Calculated properties

* monoclinic ordered K1.5Na0.5N2Br [Cm]: optB88-vdW density of states within about 0.2 eV of the Fermi level 0.568 states/eV per atom